Relaxed structures from a DFT study of an ordered monolayer of the sulfonic acid C18H38O3S (R-SO3H → RSO3* + H*, R = octadecyl, H* on a surface anion) on bare GaN(10-10)

They can include metastable forms, forms that only their symmetry keeps from distorting, and reference structures, such as a clean host or a free molecule. Many lattices were held, and may come from another functional. Learned potentials proposed many of the starting structures, and made any amorphous part.

A slab (36 C, 24 Ga, 76 H, 24 N, 6 O and 2 S atoms), relaxed in rev-vdW-DF2 with the first 24 atoms held:
168
Lattice="8.3763 4.5474 0 -2.4687 4.5474 0 0 0 54" pbc="T T F"
N 0.464 2.475 1
N 3.256 3.991 1
N 6.048 5.507 1
Ga 1.319 0.9 1.248
Ga 4.111 2.416 1.248
Ga 6.903 3.932 1.248
Ga -1.228 2.262 1.797
Ga 1.564 3.777 1.797
Ga 4.356 5.293 1.797
N -2.155 3.97 1.881
N 0.637 5.486 1.881
N 3.429 7.002 1.881
N -0.935 1.723 3.729
N 1.857 3.239 3.729
N 4.649 4.754 3.729
Ga -0.011 0.02 3.779
Ga 2.781 1.536 3.779
Ga 5.573 3.052 3.779
Ga 0.163 3.03 4.622
Ga 2.955 4.546 4.622
N -0.769 4.747 4.649
Ga 5.747 6.062 4.622
N 2.023 6.263 4.649
N 4.815 7.778 4.649
Ga 1.394 0.764 6.509
Ga 4.186 2.278 6.514
N 0.454 2.473 6.494
Ga 6.976 3.795 6.514
N 3.255 3.996 6.485
N 6.053 5.517 6.509
Ga -1.225 2.273 7.439
Ga 1.553 3.798 7.404
Ga 4.338 5.314 7.419
N 0.611 5.505 7.42
N 3.423 7.037 7.427
N -2.163 3.989 7.457
N 1.859 3.23 9.242
Ga 2.845 1.553 9.299
N -0.913 1.706 9.349
Ga 5.51 3.012 9.308
Ga -2.46 4.54 9.297
N 4.633 4.749 9.28
Ga 2.879 4.644 10.123
Ga 0.209 3.026 10.202
N -0.73 4.704 10.183
Ga 5.714 6.054 10.166
N 2.005 6.286 10.186
N 4.806 7.758 10.163
H -0.887 5.025 11.149
H 4.637 8.048 11.138
O 1.137 2.404 11.868
O 5.801 5.29 11.92
O 2.813 4.205 12.056
O 6.814 7.418 12.527
S 1.941 3.268 12.835
H 1.286 6.368 12.891
S 6.21 6.21 13.1
H -0.144 0.5 13.173
C 3.06 2.186 13.666
O 1.098 3.925 13.8
C 7.418 5.179 13.903
H 2.454 1.346 14.035
H 6.918 4.202 14.019
O 5.094 6.425 13.999
H 4.345 3.776 14.393
C 3.773 2.924 14.805
H 2.97 6.095 14.86
H -1.169 4.415 15.041
H 0.05 2.134 15.093
C -0.437 1.154 15.235
H 3.021 3.351 15.493
C 2.238 6.524 15.562
C -1.912 4.687 15.815
H 7.099 5.857 15.935
H 1.652 5.675 15.962
H 5.931 8.293 16.048
H 5.975 3.562 16.325
H 4.736 5.966 16.619
C 2.982 7.212 16.709
H 1.801 1.6 16.814
H 0.55 3.93 16.783
C -1.181 5.196 17.054
C 3.994 6.281 17.378
H 4.725 3.038 17.459
C -0.161 4.193 17.592
H 3.479 5.354 17.7
H 0.555 0.896 17.848
H -0.675 3.248 17.857
H 5.201 7.843 18.28
H 6.505 5.69 18.39
H 2.373 3.485 18.514
H 1.109 5.668 18.534
C 4.718 6.892 18.579
C 0.614 4.713 18.8
C 5.767 5.952 19.175
C 1.659 3.732 19.325
H 3.98 7.166 19.36
H 5.284 4.996 19.457
H 1.169 2.775 19.591
H -0.096 4.963 19.613
H -1.392 2.935 20.114
H -0.087 0.773 20.154
H 4.196 3.047 20.264
H 2.916 5.222 20.266
C 6.505 6.522 20.388
C 2.427 4.264 20.533
C 7.559 5.568 20.951
C 3.475 3.292 21.07
H 7.079 4.607 21.219
H 5.772 6.771 21.182
H 2.988 2.333 21.334
H 1.71 4.512 21.341
H 0.416 2.53 21.897
H -0.764 4.904 21.916
H 4.716 4.79 22.018
H 3.539 7.168 22.02
C -0.07 1.571 22.165
C 4.232 3.83 22.282
C 0.98 0.605 22.716
C 2.813 7.409 22.823
H -0.797 1.819 22.964
H -1.976 4.194 22.983
H 3.509 4.073 23.086
H 2.328 6.448 23.084
H 2.221 2.105 23.666
H 1.041 4.483 23.67
H 6.516 4.362 23.78
H 5.341 6.743 23.785
C 1.735 1.146 23.931
C 6.032 3.401 24.041
C 0.315 4.723 24.473
C 4.611 6.98 24.585
H 1.011 1.39 24.734
H -0.171 3.762 24.731
H 5.304 3.641 24.841
H 4.127 6.018 24.841
H 2.85 4.057 25.424
H 1.553 6.217 25.438
H 7.143 6.324 25.537
H 5.837 8.479 25.555
C 1.068 5.254 25.693
C 5.358 7.513 25.808
C 2.118 4.28 26.226
C 6.411 6.543 26.34
H 1.634 3.313 26.463
H 0.344 5.488 26.497
H 5.931 5.574 26.576
H 4.63 7.742 26.612
H 4.653 3.617 27.159
H 3.341 5.761 27.231
H 0.558 1.315 27.286
H -0.735 3.473 27.34
C 2.864 4.788 27.46
C -1.221 2.506 27.574
C 3.923 3.81 27.968
C -0.171 1.523 28.092
H 3.448 2.835 28.179
H 2.136 4.995 28.27
H 7.72 5.101 28.313
H 6.426 7.271 28.38
H 5.146 5.276 29.027
H 1.061 2.989 29.138
C 4.654 4.306 29.214
C 0.563 2.025 29.334
H 5.429 3.594 29.541
H 1.333 1.311 29.668
H 3.953 4.447 30.053
H -0.138 2.179 30.171

A slab (36 C, 24 Ga, 76 H, 24 N, 6 O and 2 S atoms), relaxed in rev-vdW-DF2 with the first 24 atoms held:
168
Lattice="-8.053 1.5158 0 -0.3234 -6.0632 0 0 0 54" pbc="T T F"
N -2.652 -5.104 1
N -7.912 -2.072 1
N -5.12 -0.557 1
Ga -7.057 -3.647 1.248
Ga -4.265 -2.131 1.248
Ga -1.473 -0.616 1.248
Ga -1.551 -3.802 1.797
Ga -6.812 -0.77 1.797
Ga -4.02 0.746 1.797
N -5.271 -3.609 1.881
N -2.479 -2.093 1.881
N -7.74 0.939 1.881
N -1.259 -4.341 3.729
N -6.519 -1.309 3.729
N -3.727 0.207 3.729
Ga -0.334 -6.043 3.779
Ga -5.595 -3.012 3.779
Ga -2.803 -1.496 3.779
Ga -2.953 -4.549 4.622
N -6.677 -4.348 4.649
N -3.885 -2.832 4.649
Ga -8.214 -1.517 4.622
N -1.093 -1.316 4.649
Ga -5.422 -0.001 4.622
N -2.651 -5.1 6.493
Ga -6.983 -3.787 6.522
Ga -4.192 -2.26 6.506
N -7.919 -2.068 6.506
Ga -1.395 -0.753 6.512
N -5.127 -0.547 6.49
Ga -4.358 -5.288 7.4
Ga -1.559 -3.799 7.437
N -5.271 -3.568 7.419
N -2.487 -2.078 7.438
Ga -6.826 -0.743 7.426
N -7.769 0.968 7.441
Ga -8.322 -4.527 9.345
N -1.277 -4.357 9.343
Ga -5.632 -3.043 9.3
Ga -2.792 -1.496 9.267
N -6.513 -1.311 9.286
N -3.724 0.193 9.251
Ga -5.476 0.1 10.115
Ga -3.009 -4.544 10.157
N -6.658 -4.331 10.166
N -3.876 -2.833 10.153
Ga -8.204 -1.517 10.184
N -1.086 -1.332 10.167
H -4.052 -2.552 11.129
H -1.205 -1.062 11.158
O -4.906 -0.548 11.916
O -7.844 -1.673 12.035
O -3.383 -4.967 12.065
O -0.579 -5.493 12.479
S -3.692 -0.122 12.699
O -2.774 -1.226 12.889
S -7.876 -2.858 13.011
O -6.533 -3.133 13.497
H -1.724 -3.324 13.87
H -5.481 -4.928 13.97
C -0.791 -3.661 14.349
C -4.322 0.475 14.256
H -5.098 -1.532 14.622
H -3.838 -4.963 14.673
H -0.24 -2.77 14.698
H -1.308 -5.651 14.984
C -4.717 -0.672 15.201
C -1.034 -4.688 15.455
H -2.684 -1.348 15.507
H -6.973 -3.484 15.803
H -5.569 -0.318 15.811
H -1.915 -4.37 16.041
C -3.565 -1.087 16.122
C -7.897 -3.374 16.396
H -4.069 -3.167 16.467
H -3.266 -0.21 16.73
H -7.865 0.57 16.664
H -7.761 -2.464 17.014
C -3.881 -2.251 17.063
C -8.063 -4.592 17.298
H -1.787 -2.584 17.503
H -4.82 -2.052 17.614
H -5.945 -4.852 17.651
H -0.621 0.04 17.887
C -2.742 -2.498 18.058
C -6.882 -4.798 18.241
H -3.029 -4.63 18.314
H -6.8 -0.873 18.451
H -2.629 -1.601 18.7
H -6.773 -3.909 18.893
C -2.914 -3.729 18.949
C -6.685 0.014 19.106
H -0.798 -3.992 19.322
H -4.564 -0.259 19.434
H -3.854 -3.646 19.527
H -7.616 0.069 19.703
C -1.737 -3.935 19.907
C -5.493 -0.196 20.035
H -1.644 -0.011 20.148
H -5.737 -2.333 20.262
H -1.633 -3.039 20.552
H -5.373 0.696 20.682
C -1.857 -5.178 20.79
C -5.618 -1.441 20.91
H -7.785 -3.915 21.124
H -3.496 -1.709 21.235
H -2.787 -5.119 21.388
H -6.547 -1.379 21.51
C -0.661 -5.373 21.724
C -4.423 -1.645 21.837
H -0.563 -1.448 21.975
H -4.665 -3.781 22.076
H -0.547 -4.475 22.365
H -4.303 -0.75 22.48
C -0.445 -0.549 22.613
C -4.545 -2.885 22.719
H -6.371 0.709 22.932
H -2.421 -3.148 23.042
H -1.37 -0.488 23.22
H -5.472 -2.821 23.321
C -7.296 0.772 23.538
C -3.348 -3.085 23.646
H -7.528 -1.365 23.79
H -3.578 -5.222 23.889
H -7.499 -4.393 24.176
H -3.229 -2.188 24.286
C -7.406 -0.467 24.428
C -3.464 -4.324 24.53
H -5.278 -0.724 24.745
H -1.34 -4.572 24.865
H -0.276 -1.918 25.036
H -4.394 -4.263 25.128
C -6.203 -0.666 25.351
C -2.27 -4.516 25.463
H -6.419 -2.806 25.587
H -2.158 -0.592 25.702
H -6.085 0.228 25.995
H -2.161 -3.619 26.104
C -6.313 -1.911 26.232
C -2.059 0.305 26.345
H -4.188 -2.142 26.577
H -8.312 -4.464 26.698
H -7.245 -1.859 26.827
H -2.995 0.356 26.934
C -5.121 -2.102 27.17
C -0.871 0.123 27.289
H -5.304 -4.247 27.393
H -1.069 -2.02 27.515
H -5.026 -1.211 27.822
H -1.105 -5.047 27.938
C -5.225 -3.353 28.042
C -0.972 -1.126 28.164
H -3.106 -3.566 28.42
H -6.903 0.161 28.501
H -6.166 -3.318 28.623
H -1.904 -1.084 28.76
C -4.046 -3.528 29.001
C -7.831 0.205 29.101
H -3.894 0.375 29.256
H -8.028 -1.953 29.35
H -3.968 -2.631 29.644
H -7.734 1.1 29.744
C -4.165 -4.777 29.874
C -7.943 -1.045 29.972
H -5.08 -4.744 30.49
H -3.304 -4.882 30.553
H -0.785 -2.518 30.615
H -7.064 -1.168 30.625

A slab (36 C, 24 Ga, 76 H, 24 N, 6 O and 2 S atoms), relaxed in rev-vdW-DF2 with the first 24 atoms held:
168
Lattice="8.3763 4.5474 0 -2.4687 4.5474 0 0 0 54" pbc="T T F"
N 0.464 2.475 1
N 3.256 3.991 1
N 6.048 5.507 1
Ga 1.319 0.9 1.248
Ga 4.111 2.416 1.248
Ga 6.903 3.932 1.248
Ga -1.228 2.262 1.797
Ga 1.564 3.777 1.797
Ga 4.356 5.293 1.797
N -2.155 3.97 1.881
N 0.637 5.486 1.881
N 3.429 7.002 1.881
N -0.935 1.723 3.729
N 1.857 3.239 3.729
N 4.649 4.754 3.729
Ga -0.011 0.02 3.779
Ga 2.781 1.536 3.779
Ga 5.573 3.052 3.779
Ga 0.163 3.03 4.622
Ga 2.955 4.546 4.622
N -0.769 4.747 4.649
Ga 5.747 6.062 4.622
N 2.023 6.263 4.649
N 4.815 7.778 4.649
Ga 4.176 2.283 6.502
N 0.454 2.47 6.497
Ga 6.989 3.803 6.51
N 3.253 4 6.484
Ga -1.077 5.301 6.521
N 6.052 5.517 6.508
Ga 1.547 3.795 7.404
Ga 4.343 5.313 7.398
N 0.635 5.518 7.42
N 3.414 7.031 7.427
Ga -1.227 2.278 7.459
N 6.199 8.534 7.452
Ga 5.577 3.066 9.249
N 1.86 3.225 9.245
Ga 2.722 1.483 9.299
N -0.914 1.697 9.349
N 4.631 4.755 9.275
Ga -2.391 4.561 9.351
Ga 2.908 4.562 10.11
N 2.023 6.281 10.134
Ga 0.15 3.098 10.203
N -0.735 4.726 10.198
Ga 5.74 6.06 10.175
N 4.81 7.751 10.167
H 1.894 6.535 11.123
H 4.65 8.055 11.139
O 1.091 2.531 11.917
O 5.759 5.196 11.893
O 2.846 4.254 12.039
O 6.713 7.323 12.581
S 1.863 3.41 12.849
H -0.152 0.44 13.112
S 6.158 6.08 13.11
H 1.143 6.436 13.119
O 1.054 4.196 13.742
C 2.906 2.364 13.815
C 7.422 5.081 13.862
H 6.965 4.086 13.999
O 5.042 6.211 14.027
H 2.251 1.57 14.199
H 4.154 3.998 14.518
C 3.625 3.123 14.932
H 2.872 6.356 14.896
H 0.038 2.077 15.015
H -1.146 4.377 15.014
C -0.433 1.091 15.182
H 2.879 3.513 15.647
C 2.146 6.736 15.635
C -1.895 4.651 15.781
H 7.105 5.803 15.883
H 1.608 5.85 16.018
H 5.958 8.256 16.029
H 5.882 3.768 16.418
H 4.666 6.162 16.614
H 1.779 1.604 16.774
H 0.581 3.968 16.754
C 2.908 7.399 16.784
C -1.18 5.189 17.018
C 3.942 6.453 17.399
H 4.666 3.191 17.564
C -0.137 4.214 17.561
H 3.437 5.516 17.706
H 0.549 0.875 17.809
H -0.629 3.258 17.825
H 5.177 7.984 18.315
H 6.471 5.823 18.359
H 2.394 3.54 18.496
H 1.107 5.71 18.507
C 4.692 7.03 18.6
C 0.622 4.75 18.772
C 5.743 6.069 19.159
C 1.674 3.779 19.304
H 5.258 5.109 19.422
H 3.97 7.29 19.4
H 1.19 2.818 19.565
H -0.097 4.992 19.58
H -0.113 0.843 20.122
H -1.395 3.02 20.117
H 4.205 3.104 20.246
H 2.916 5.275 20.255
C 6.493 6.608 20.377
C 2.432 4.314 20.517
C 7.539 5.636 20.924
C 3.482 3.343 21.052
H 7.05 4.678 21.186
H 5.765 6.852 21.177
H 2.997 2.382 21.312
H 1.71 4.554 21.323
H 0.407 2.582 21.879
H -0.778 4.956 21.879
H 4.726 4.836 22.007
H 3.539 7.206 22.007
C -0.081 1.623 22.14
C 4.238 3.877 22.268
C 0.966 0.651 22.682
C 5.284 2.904 22.81
H -0.805 1.867 22.944
H -1.99 4.239 22.943
H 3.514 4.12 23.071
H 2.325 6.494 23.072
H 2.205 2.146 23.641
H 1.028 4.525 23.633
H 6.529 4.397 23.763
H 5.342 6.772 23.772
C 1.721 1.185 23.9
C 6.038 3.439 24.025
C 0.303 4.762 24.438
C 4.612 7.013 24.571
H 0.996 1.423 24.704
H -0.181 3.8 24.694
H 5.313 3.686 24.826
H 4.122 6.053 24.826
H 2.844 4.105 25.382
H 1.536 6.257 25.405
H 7.148 6.358 25.522
H 5.836 8.511 25.544
C 1.057 5.292 25.657
C 5.359 7.543 25.795
C 2.112 4.322 26.186
C 6.416 6.576 26.326
H 1.634 3.352 26.42
H 0.333 5.52 26.464
H 5.939 5.606 26.563
H 4.632 7.769 26.599
H 4.646 3.658 27.123
H 3.336 5.801 27.193
H 0.565 1.358 27.266
H -0.735 3.512 27.324
C 2.856 4.829 27.421
C -1.217 2.542 27.559
C 3.913 3.849 27.93
C -0.162 1.564 28.075
H 3.437 2.874 28.137
H 2.127 5.037 28.23
H 7.733 5.142 28.299
H 6.431 7.304 28.366
H 5.132 5.311 28.997
H 1.071 3.035 29.114
C 4.641 4.341 29.18
C 0.575 2.07 29.314
H 5.416 3.628 29.505
H 1.348 1.357 29.646
H 3.938 4.478 30.018
H -0.123 2.223 30.153

A slab (18 C, 16 Ga, 38 H, 16 N, 3 O and 1 S atoms), relaxed in rev-vdW-DF2 with the first 16 atoms held:
92
Lattice="0.3234 6.0632 0 -5.2608 3.0316 0 0 0 54" pbc="T T F"
N -4.797 5.507 1
N -2.005 7.022 1
Ga -3.942 3.932 1.248
Ga -1.15 5.448 1.248
Ga -1.228 2.262 1.797
Ga -3.697 6.809 1.797
N -2.155 3.97 1.881
N -4.624 8.518 1.881
N -0.935 1.723 3.729
N -3.404 6.27 3.729
Ga -0.011 0.02 3.779
Ga -2.48 4.567 3.779
N -3.561 3.231 4.649
N -0.769 4.747 4.649
Ga -5.098 6.062 4.622
Ga -2.306 7.578 4.622
Ga -3.868 3.801 6.513
Ga -1.072 5.306 6.516
N -4.806 5.513 6.498
N -2 7.025 6.493
Ga -1.241 2.274 7.431
N -2.172 3.987 7.432
Ga -3.707 6.836 7.398
N -4.633 8.556 7.436
N -3.398 6.258 9.241
N -0.939 1.706 9.339
Ga -2.414 4.575 9.305
Ga 0.277 6.036 9.321
Ga 0.128 3.126 10.104
Ga -2.348 7.574 10.145
N -3.55 3.225 10.151
N -0.771 4.753 10.222
H -3.694 3.541 11.121
O -4.406 5.526 11.889
O -2.512 7.135 12.065
H 0.116 5.027 12.621
S -3.561 6.357 12.832
C -4.705 7.551 13.502
H -0.24 3.897 13.948
O -2.966 5.552 13.865
H -0.626 0.97 14.137
H -3.6 3.026 14.072
C -4.107 8.516 14.521
C -0.266 0.38 15.003
H -0.817 5.857 15.342
H -3.691 7.948 15.373
H -1.343 2.799 15.636
H -4.21 4.939 15.788
C -5.088 4.358 16.118
C -0.95 2.279 16.534
H -1.803 1.693 16.932
H -4.758 3.771 16.997
H -2.06 4.772 17.097
H -4.947 6.953 17.159
C -0.524 3.321 17.568
C -1.658 4.255 17.99
H -2.496 3.652 18.392
H -0.116 2.808 18.461
H -0.406 5.901 18.628
H -2.796 6.723 18.573
C -1.238 5.291 19.031
C -2.377 6.215 19.463
H -0.827 4.774 19.92
H -3.204 5.607 19.88
H -3.836 2.633 20.043
H -1.451 1.811 20.072
C -1.952 7.264 20.491
C -3.412 2.122 20.93
H -3.915 7.575 21.348
H -1.527 6.755 21.379
H -2.159 3.777 21.539
H -4.546 4.603 21.53
C -2.982 3.166 21.959
C -4.116 4.086 22.41
H -2.554 2.653 22.843
H -4.939 3.475 22.83
H 0.019 3.53 23.036
H -2.859 5.738 23.021
C -3.678 5.123 23.444
C -4.809 6.039 23.911
H -0.369 2.391 24.331
H -3.24 4.603 24.319
H -0.656 5.482 24.505
H -3.539 7.676 24.537
C -4.371 7.071 24.95
C -0.238 4.972 25.394
H -1.066 4.367 25.811
H -3.956 6.549 25.835
H -4.557 3.601 26.023
C 0.208 6.011 26.421
H -0.94 0.622 26.703
H -4.684 8.559 27.34

A slab (18 C, 16 Ga, 38 H, 16 N, 3 O and 1 S atoms), relaxed in rev-vdW-DF2 with the first 16 atoms held:
92
Lattice="5.5842 3.0316 0 -2.4687 4.5474 0 0 0 54" pbc="T T F"
N 0.464 2.475 1
N 3.256 3.991 1
Ga 1.319 0.9 1.248
Ga 4.111 2.416 1.248
Ga -1.228 2.262 1.797
Ga 1.564 3.777 1.797
N -2.155 3.97 1.881
N 0.637 5.486 1.881
N -0.935 1.723 3.729
N 1.857 3.239 3.729
Ga -0.011 0.02 3.779
Ga 2.781 1.536 3.779
Ga 0.163 3.03 4.622
Ga 2.955 4.546 4.622
N -0.769 4.747 4.649
N 2.023 6.263 4.649
Ga 1.398 0.761 6.517
Ga 4.179 2.279 6.509
N 0.469 2.482 6.498
N 3.241 3.99 6.497
Ga 1.55 3.796 7.44
Ga 4.343 5.312 7.394
N 0.631 5.518 7.444
N 3.405 7.021 7.419
N 4.652 4.742 9.24
Ga 0.046 0.028 9.29
N 1.849 3.222 9.349
Ga 0.271 6.031 9.326
Ga 0.064 3.119 10.133
Ga 2.976 4.547 10.132
N -0.793 4.77 10.197
N 2.045 6.228 10.175
H 1.874 6.548 11.138
O 3.643 3.906 11.899
O -0.231 2.655 12.074
H -1.724 4.679 12.498
S 4.581 4.656 12.844
C 0.224 0.484 13.407
H 1.662 2.045 13.827
H 2.806 7.232 13.892
O 3.855 5.195 13.965
H 0.368 4.384 14.054
C 1.186 1.204 14.363
C -0.202 4.811 14.9
H 0.616 1.637 15.204
H 1.258 6.351 15.339
H -0.678 3.956 15.412
H 2.342 4.075 15.556
C 0.761 5.508 15.859
C 1.821 4.554 16.405
H 0.195 5.963 16.695
H 4.496 3.906 16.839
H 3.293 6.093 16.764
H 1.325 3.737 16.966
C 2.854 5.23 17.302
C 3.974 4.289 17.739
H 1.055 0.599 18.188
H -0.174 2.809 18.188
H 3.538 3.398 18.233
H 2.355 5.654 18.195
C -0.597 1.909 18.676
C 0.537 0.975 19.093
H 1.996 2.513 19.523
H 0.112 0.079 19.586
H -1.117 2.281 19.581
H 0.722 4.833 19.582
C 1.553 1.631 20.025
C 0.199 5.235 20.472
H 1.031 2.028 20.917
H 1.652 6.78 20.897
H -0.245 4.356 20.979
H 2.887 4.598 20.971
C 1.212 5.898 21.402
C 2.333 4.966 21.856
H -0.559 1.389 22.324
H 3.155 1.75 22.291
H 1.896 4.065 22.33
H -1.886 3.53 22.376
C 3.306 5.629 22.829
C 4.476 4.735 23.233
H 1.565 1.148 23.692
H 4.091 3.801 23.685
H 2.754 5.947 23.736
H 0.25 3.308 23.75
C -0.137 2.374 24.205
C 1.038 1.483 24.605
H 0.654 0.563 25.083
H -0.686 2.688 25.115
H 2.429 3.094 25.08
C 2.024 2.178 25.542
H 0.405 6.073 25.798
H 1.532 2.475 26.484

A slab (18 C, 16 Ga, 38 H, 16 N, 3 O and 1 S atoms), relaxed in rev-vdW-DF2 with the first 16 atoms held:
92
Lattice="0.3234 6.0632 0 -5.2608 3.0316 0 0 0 54" pbc="T T F"
N -4.797 5.507 1
N -2.005 7.022 1
Ga -3.942 3.932 1.248
Ga -1.15 5.448 1.248
Ga -1.228 2.262 1.797
Ga -3.697 6.809 1.797
N -2.155 3.97 1.881
N -4.624 8.518 1.881
N -0.935 1.723 3.729
N -3.404 6.27 3.729
Ga -0.011 0.02 3.779
Ga -2.48 4.567 3.779
N -3.561 3.231 4.649
N -0.769 4.747 4.649
Ga -5.098 6.062 4.622
Ga -2.306 7.578 4.622
Ga -3.868 3.799 6.513
Ga -1.073 5.304 6.516
N -4.806 5.511 6.498
N -2.001 7.025 6.494
Ga -1.24 2.275 7.431
N -2.172 3.985 7.433
Ga -3.707 6.833 7.4
N -4.633 8.554 7.436
N -3.398 6.256 9.243
N -0.938 1.704 9.34
Ga -2.415 4.573 9.306
Ga 0.276 6.032 9.32
Ga 0.13 3.12 10.11
Ga -2.346 7.574 10.144
N -3.552 3.224 10.151
N -0.77 4.747 10.22
H -3.697 3.537 11.122
O -4.406 5.541 11.912
O -2.496 7.131 12.058
H 0.017 4.972 12.497
S -3.577 6.409 12.838
C -4.727 7.654 13.413
H -3.658 3.233 13.568
O -3.007 5.656 13.924
H -0.197 4.052 14.013
C -4.405 2.726 14.201
H -5.204 3.47 14.362
H -1.764 2.144 14.723
C -3.763 2.306 15.541
C -2.258 2.579 15.616
H -2.084 3.672 15.569
H -3.607 7.295 15.718
H -4.828 5.16 16.212
H -4.26 2.834 16.374
H -1.372 6.956 16.842
C -1.627 1.998 16.881
C -0.173 2.412 17.096
H -0.114 3.517 17.16
H -2.764 4.906 17.662
H -2.224 2.306 17.762
H -4.907 3.729 18.309
C -4.814 4.832 18.352
C -3.347 5.207 18.556
H -3.256 6.31 18.616
H -0.673 4.682 19.133
H -0.14 2.113 19.239
H -2.808 3.474 19.736
C -2.729 4.577 19.803
C -1.268 4.967 20.024
H -1.189 6.07 20.097
H -3.855 7.461 20.607
H -3.323 4.867 20.693
H -0.735 3.227 21.196
C -0.653 4.33 21.269
C -4.452 7.746 21.496
H -4.694 2.785 21.574
H -1.78 7.209 22.105
H -1.249 4.616 22.158
H -3.926 5.999 22.661
C -3.847 7.101 22.743
C -2.389 7.487 22.989
H -2.632 2.525 23.073
H -0.05 0.89 23.614
H -4.453 7.38 23.627
H -1.877 5.733 24.147
C -1.797 6.834 24.238
C -0.663 1.151 24.499
H -0.583 2.251 24.609
H -3.243 3.619 25.122
H -2.41 7.109 25.119
H 0.163 5.442 25.63
C -0.073 0.476 25.739
C -3.874 3.888 25.986
H -3.769 4.974 26.142
H -0.682 0.744 26.621
H -3.463 3.38 26.873
